Computed values

ωB97M-V//ωB97X-D3(BJ) predicts that RuBr(CO)2⁻(g) → Ru(CO)2(g) + Br⁻(g) (remark: not checked against measurements; unsure, as CCSD(T) disagrees) has a dissociation energy at 0 K of 2.76 eV. r2SCAN molecular dynamics gives one impact of a neutral 5 eV H atom on Mo(110) without adsorbates (projectile launched perpendicular to the surface, aimed to miss top-layer molybdenum by 0.87 Å and molybdenum 2.1 Å deep by 0.84 Å, 0 K substrate, depths taken from the highest host atom, negative above it) (remark: one trajectory, not a mean; leaves out the loss to the electrons, which may be larger) a depth of the projectile (at 0.3 fs) of -2.71 Å, a depth of the projectile (at 2.1 fs) of -2.08 Å, a depth of the projectile (at 3.8 fs) of -1.44 Å, a depth of the projectile (at 5.6 fs) of -0.83 Å, a depth of the projectile (at 5.9 fs) of -0.75 Å and a depth of the projectile (at 7.7 fs) of -0.48 Å.